Task: estimate the DFT-PBEsol result for orthorhombic InGaSe2 [No. 74].
Answer: calculated energy band gap 0.00 eV